Q: What does rVV10 give for the tungsten molybdenum vanadium selenide WMo$_2$VSe$_8$ (P$\bar{6}$m2) (remark: doubtful: it includes the strain energy of another functional's geometry)?
A: The formation energy from the elements is -0.53 eV atom⁻¹.

Q: What does SevenNet-0 (machine-learned potential) give for RuAl$_2$ intermetallic (I4/mmm)?
A: The formation energy from the elements is -0.74 eV atom⁻¹.

Q: What does DFT (PBEsol) give for the ruthenium cobalt nickel silicide RuCoNiSi$_6$ (P3m1)?
A: The formation energy from the elements is -0.47 eV atom⁻¹.

Task: estimate the rev-vdW-DF2 result for SnGeSe2 (Cm).
Answer: formation energy from the elements -0.36 eV atom⁻¹